Computed values

We ran B3PW91 on Ag2HgSnS2Se2 [Amm2] (remark: doubtful) and found that its median energy of optical excitations is 5.120 eV.
When SrCuSi₂ [Cmcm, no. 63] is calculated with HSE06, the volume per atom is 19.2 Å³/atom.
When Sr₃NiN₂O [P4/mmm, no. 123] is calculated with HSE06 (remark: not the ground state), the maximum local spin moment is 1.212 Bohr magnetons.
We ran r2SCAN on CoNi₂Al₃ [P3̄m1, no. 164] and found that its theoretical energy gap is 0.00 eV.
When IrAuF6 [R-3] is calculated with PBEsol, the incompressibility is 26 GPa.
When MoRu₄Ge₃ [I4/mmm, no. 139] is calculated with GAM, the volume per atom is 14.0 Å³/atom.
When Hg₂GeSiP₄ [I4̄, no. 82] is calculated with PBEsol, the enthalpy of formation is -0.06 eV per atom.
We ran rev-vdW-DF2 on ZnGeSe [P3m1, no. 156] and found that its 589 nm reflectivity is 71.73 %, its optical constant n at 589 nm is 2.913, its k (589 nm) is 5.090, its optical constant n at 193 nm is 1.144 and its k (193 nm) is 1.665.
We ran LDA on WReS₂Se₂ [P6̄m2, no. 187] and found that its electronic DOS in a window of about ±0.2 eV centered on the Fermi energy is 0.514 states/eV per atom.
When C₈H₆N₂O₂Te₄ [P1̄, no. 2] (+3% equibiaxial strain in (010)) is calculated with HSE06+D3(BJ), the theoretical energy gap is 0.27 eV.
When HfNi₃ [Pmmn, no. 59] (in the unit cell of NbNi₃) is calculated with r2SCAN, the mean nearest-neighbour (NN) spacing is 2.450 angstrom and the mean distance between the hafnium site and the 12 closest atoms is 2.596 angstrom.
We ran HSE12s on Ru₇Al₃ [C2/m, no. 12] and found that its theoretical energy gap is 0.00 eV.
When La3Au3Sb2AsH3 [R3] is calculated with r2SCAN, the crystallographic density Dx is 9.069 g/cm^3, the mean nearest-neighbour (NN) spacing is 2.202 angstrom, the cell length a is 7.782 angstrom, the lattice parameter c is 13.92 angstrom and the mean distance between the antimony site and the 3 closest atoms is 2.758 angstrom.
When MoAs [P6₃/mmc, no. 194] is calculated with LDA, the electronic DOS in a window of about ±0.4 eV centered on the Fermi energy is 0.500 states/eV per atom.
We ran PBEsol on Mn₃Co₃Ni₂ [Immm, no. 71] (+3% equibiaxial strain in (100)) and found that its d_max from Mn to its first coordination shell is 2.822 angstrom and its (100) out-of-plane strain is -4.080 %.
We ran TPSS on Hg₂Cd₂S₃Te [P4mm, no. 99] and found that its 589 nm reflectivity is 31.17 %, its optical constant n at 589 nm is 3.097, its k (589 nm) is 1.101, its optical constant n at 193 nm is 1.591 and its k (193 nm) is 1.610.